Calculated properties

At the r²SCAN+rVV10 level, a free-standing HfO₂ slab (parent phase: monoclinic P21/c, orientation: (1̄01), cation layers: 8) (each face losing 3 O per 35 Å² and gaining 2 F for every O lost) (remark: not checked against measurements) shows an E_surf (mean of both faces, relative to the crystal and free HF and H2O at 0 K) of -0.9 J/m², an energy with respect to the bulk monoclinic (P21/c) phase and isolated HF and H₂O molecules at 0 K of -237.3 meV per cation, a substitution energy per O replaced with 2 F, relative to the clean slab, with HF as reactant and H₂O as by-product (negative if exothermic) of -1.968 eV, an absolute value of the vacuum-level discontinuity across the film of 0.01 eV and a ΔIP vs. bare film (bulk VBM reference, mean of both surfaces) of 1.40 eV. According to PBEsol on r²SCAN+rVV10 geometries, a slab model of the orthorhombic Pbcn Hf₀.₅Zr₀.₅O₂ (100) surface (free-standing, 6 cation layers) (layered order with alternate Hf and Zr planes, 4.9 × 5.7 × 5.2 Å reference cell for indices, +3% biaxial lattice strain, no surface passivation) (remark: not checked against measurements) has an E_surf (mean of both faces, relative to the equally strained crystal) of 1.6 J/m², a ΔE vs. unstrained bulk m-phase (P21/c) of 698.7 meV per cation, an energy of the bulk counterpart under the same strain above the strain-free bulk P21/c phase of 177.7 meV per cation and an absolute value of the vacuum-level discontinuity across the film of 0.00 eV. At the r²SCAN+rVV10 level, a vacuum-separated ZrO₂ (001) slab containing 6 cation planes and constructed from the tetragonal structure (space group P42/nmc) (indexed in a 3.6 × 3.6 × 5.2 Å basis, double-sided H₂O adsorption, 4 per side per 26 Å² cell) (remark: this method missed its lab check; it may have no barrier to the lower form; only metastable) shows an E_surf (mean of both faces, relative to the crystal and free H2O at 0 K) of -0.9 J/m² and a reaction energy per H₂O taken up by the bare film (negative if exothermic) of -1.034 eV.